cubic Na3SbS4 / DFT (r2SCAN) / static permittivity 14.6
TiSi2O6 (No. 5) / DFT (PBE) / static permittivity 5.5